IrTe6I3 (R-3c) was studied in rev-vdW-DF2, where its mass per unit volume equals 6.45 g cm⁻³ and its energy above the convex hull of competing phases equals -15 meV per atom.

ZnCu$_2$SiSe$_3$S (No. 1) (temperature: 900, bands: hse06, carriers: holes, doping: 19) was studied in r2SCAN's bands fitted to HSE06's (with spin-orbit coupling), where its HSE06+SOC band gap of the bands used equals 2.11 eV.